Simulation summary

substrate-free ZrO$_2$ film 5 cation layers thick, cut parallel to the (101) plane of the tetragonal P42/nmc crystal, indexed on a 3.6 × 3.6 × 5.2 Å cell, at -3% biaxial strain, bare; r2SCAN+rVV10 (remark: not checked against measurements); in-plane stress along the 6.97 Å cell edge in the bulk crystal at the same strain (tensile positive): -1.73 GPa; tension-positive in-plane stress of the strain-matched bulk at right angles to the 6.97 Å cell edge: 3.52 GPa; magnitude of the in-plane shear component of the bulk stress tensor at the same strain (x along the 6.97 Å cell vector): 0.01 GPa; surface stress f$_{xx}$ (x along the 6.97 Å cell edge, tensile > 0): 0.21 N/m; surface stress τ transverse to the 6.97 Å unit-cell edge (τ > 0 tensile): -2.35 N/m; absolute value of the shear surface stress τ$_{xy}$ with x parallel to the 6.97 Å lattice vector: 0.01 N/m